Computed values

Task: estimate the DFT (r2SCAN) result for a Zn atom (neighbours O at 1.86, 1.93 and 2.12 Å; nearest metal In at 2.89 Å; 1.92 Å from the defect) at an O vacancy (charge +1; the missing O was bonded to 2 In and 2 Zn; nearest metals Zn at 1.9 Å, In at 2.0 Å, In at 2.1 Å, Zn at 2.3 Å and Zn at 3.1 Å) in amorphous In-Zn-O with In:Zn = 1:1 (remark: not checked against measurements; a learned potential made the glass; it may ionize in a larger cell; the isotropic part lacks core polarization; this form is never the stable one in HSE06).
Answer: isotropic ⁶⁷Zn hyperfine coupling 112 MHz, principal ⁶⁷Zn hyperfine value (smallest in size) 103 MHz, principal ⁶⁷Zn hyperfine value (middle in size) 107 MHz and principal ⁶⁷Zn hyperfine value (largest in size) 124 MHz

Q: What does LAK on r²SCAN geometries give for a Zn atom (neighbours O at 1.90, 1.98 and 2.00 Å; nearest metal Zn at 2.80 Å; 1.89 Å from the defect) with the most spin in its sphere at an O vacancy holding one H (charge 0; as H on metal; the missing O was bonded to 1 In and 3 Zn; nearest metals Zn at 1.9 Å, Zn at 2.0 Å, In at 2.2 Å, Zn at 2.2 Å and Zn at 3.1 Å) in amorphous phase of In-Ga-Zn-O with 5:1:6 cation stoichiometry (remark: not checked against measurements; a learned potential made the glass; it may ionize in a larger cell; the isotropic part lacks core polarization; this form is never the stable one in HSE06)?
A: The isotropic ⁶⁷Zn hyperfine coupling is 264 MHz, the principal ⁶⁷Zn hyperfine value (smallest in size) is 253 MHz, the principal ⁶⁷Zn hyperfine value (middle in size) is 255 MHz and the principal ⁶⁷Zn hyperfine value (largest in size) is 283 MHz.

Q: What does HSE06 on r²SCAN geometries give for a Zn atom (neighbours O at 1.98, 2.00, 2.02 and 2.04 Å; H at 1.77 Å; nearest metal Zn at 3.00 Å; 1.77 Å from the defect) at an O vacancy holding two H (charge +1; as two H on metals; the missing O was bonded to 4 Zn; nearest metals Zn at 1.7 Å, Zn at 2.0 Å, Zn at 2.5 Å, Zn at 3.2 Å and Zn at 3.5 Å) in amorphous In-Zn-O with In:Zn = 1:3 (remark: a learned potential made the glass; the structure isn't a minimum in HSE06; the isotropic part lacks core polarization; this form is never the stable one in HSE06)?
A: The isotropic ⁶⁷Zn hyperfine coupling is -66.1 MHz, the principal ⁶⁷Zn hyperfine value (smallest in size) is -53.1 MHz, the principal ⁶⁷Zn hyperfine value (middle in size) is -64.0 MHz and the principal ⁶⁷Zn hyperfine value (largest in size) is -81.4 MHz.

Q: What does DFT (r2SCAN) give for a Zn atom (neighbours O at 1.91, 2.00 and 2.03 Å; nearest metal Zn at 2.79 Å; 2.1 Å from the defect) at an O vacancy (charge +1; the missing O was bonded to 4 Zn; nearest metals Zn at 1.8 Å, Zn at 2.1 Å, Zn at 2.3 Å, Zn at 2.6 Å and Zn at 3.6 Å) in amorphous In-Zn-O with In:Zn = 1:5 (remark: not checked against measurements; a learned potential made the glass; it may ionize in a larger cell; the isotropic part lacks core polarization; this form is never the stable one in HSE06)?
A: The isotropic ⁶⁷Zn hyperfine coupling is 23.4 MHz, the principal ⁶⁷Zn hyperfine value (smallest in size) is 16.9 MHz, the principal ⁶⁷Zn hyperfine value (middle in size) is 22.9 MHz and the principal ⁶⁷Zn hyperfine value (largest in size) is 30.5 MHz.

Task: estimate the HSE06 on r²SCAN geometries result for a Zn atom (neighbours O at 1.92, 1.96, 2.08, 2.08 and 2.19 Å; nearest metal Zn at 2.61 Å; 3.9 Å from the defect) at interstitial H (charge 0; as H on metal; nearest metals In at 1.9 Å, Ga at 2.0 Å, Zn at 2.4 Å, In at 3.5 Å and Zn at 3.6 Å) in amorphous In-Ga-Zn oxide (In:Ga:Zn = 3:1:1) (remark: a learned potential made the glass; the structure isn't a minimum in HSE06; the isotropic part lacks core polarization; this form is never the stable one in HSE06).
Answer: isotropic ⁶⁷Zn hyperfine coupling -20.7 MHz, principal ⁶⁷Zn hyperfine value (smallest in size) -16.6 MHz, principal ⁶⁷Zn hyperfine value (middle in size) -21.2 MHz and principal ⁶⁷Zn hyperfine value (largest in size) -24.3 MHz

Q: What does HSE06 on r²SCAN geometries give for a Zn atom (neighbours O at 1.89, 2.03, 2.05 and 2.08 Å; nearest metal Ga at 3.01 Å; 4.73 Å from the defect) at an O vacancy (charge +1; the missing O was bonded to 3 Ga; nearest metals Ga at 1.7 Å, Ga at 1.7 Å, Zn at 3.1 Å, Ga at 3.3 Å and Zn at 3.3 Å) in amorphous phase of In-Ga-Zn-O with 1:3:2 cation stoichiometry (remark: not checked against measurements; a learned potential made the glass; the isotropic part lacks core polarization; this form is never the stable one in HSE06)?
A: The isotropic ⁶⁷Zn hyperfine coupling is 12.3 MHz, the principal ⁶⁷Zn hyperfine value (smallest in size) is 11.9 MHz, the principal ⁶⁷Zn hyperfine value (middle in size) is 11.9 MHz and the principal ⁶⁷Zn hyperfine value (largest in size) is 13.1 MHz.

Task: estimate the HSE06 on r²SCAN geometries result for a Zn atom (neighbours O at 1.89, 1.92 and 1.92 Å; H at 1.68 Å; nearest metal Ga at 2.82 Å; 1.68 Å from the defect) at an O vacancy holding two H (charge +1; as two H on metals; the missing O was bonded to 2 In and 2 Zn; nearest metals In at 2.0 Å, In at 2.2 Å, Zn at 2.2 Å, Zn at 2.3 Å and Ga at 3.4 Å) in low-density non-crystalline InGaZnO4 (mass density 5.24 g/cm³) (remark: a learned potential made the glass; the isotropic part lacks core polarization; this form is never the stable one in HSE06).
Answer: isotropic ⁶⁷Zn hyperfine coupling -48.7 MHz, principal ⁶⁷Zn hyperfine value (smallest in size) -29.9 MHz, principal ⁶⁷Zn hyperfine value (middle in size) -47.0 MHz and principal ⁶⁷Zn hyperfine value (largest in size) -69.0 MHz

Task: estimate the LAK on r²SCAN geometries result for a Zn atom (neighbours O at 1.91, 1.93, 1.94 and 2.03 Å; H at 1.76 Å; nearest metal Zn at 2.98 Å; 1.76 Å from the defect) at interstitial H (charge 0; as H on metal; nearest metals Zn at 1.8 Å, Zn at 1.8 Å, Zn at 2.1 Å, Zn at 2.4 Å and Ga at 3.0 Å) in amorphous phase of In-Ga-Zn-O with 1:3:6 cation stoichiometry (remark: a learned potential made the glass; the structure isn't a minimum in HSE06; the isotropic part lacks core polarization; this form is never the stable one in HSE06).
Answer: isotropic ⁶⁷Zn hyperfine coupling -42.6 MHz, principal ⁶⁷Zn hyperfine value (smallest in size) -20.2 MHz, principal ⁶⁷Zn hyperfine value (middle in size) -51.7 MHz and principal ⁶⁷Zn hyperfine value (largest in size) -55.9 MHz